Formula	Case	Functional	Remark	Result
V_O with added H near the a-HfO₂/a-InGaZn₄O₇ interface	0.6 Å into the amorphous InGaZn4O7 from interface 1	HSE06	one site in one model; a nearby site is lower; a lower state of another sort isn't counted; includes a wider rearrangement of the stack; a lower structure may be missing; the passivant doesn't stay bonded at the defect; its depth differs with its charge; not checked against measurements	binding energy of H relative to interstitial H at 5.8 Å into the amorphous InGaZn₄O₇, positive for bound, EF at the a-InGaZn₄O₇ VBM 1.53 eV; binding energy relative to interstitial H 5.8 Å into amorphous InGaZn₄O₇, bound positive, Fermi level at the amorphous InGaZn₄O₇ conduction band edge 1.53 eV
SiO₂ (amorphous, ordinary density, from bond switching)	one Kr atom, at one cell's bottleneck, in a ring of 7 Si and 7 O atoms, centred 2.22 Å from the nearest atom of the undisturbed glass, closest contact Kr to O 2.69 Å, at the transition state	r2SCAN+rVV10	the glass is a bond-switching model	maximum guest harmonic frequency in the frozen-host approximation 210 1/cm; guest harm. vib. freq. (2nd highest, glass fixed) 160 1/cm
InGaZnO₄ in the amorphous phase	Zn atom (bonded to 4 O at 1.96 to 2.07 Å), defect-free, quenched sample 6	r2SCAN with semicore states	such values missed their lab check; a learned potential made the glass	⁶⁷Zn NQCC (C_Q) -16.6 MHz
CCHC adsorbed on Rh(111) precovered with 4.0 N per nm²	1.01 nm² cell	rev-vdW-DF2	-	adsorbate net charge from Bader charge analysis -0.52 e; Δφ on adsorption -0.32 eV; top harmonic vibrational frequency of the adsorbed species 3055 1/cm